Simulation summary

ordered Ga0.5Al1.5O3 (No. 148), R-3 configuration, 12% heteroatomic pairs
functional: r2SCAN meta-GGA
remark: doubtful: it includes the strain energy of another functional's geometry
total energy with respect to the R3-ordered phase: 1.365 meV per atom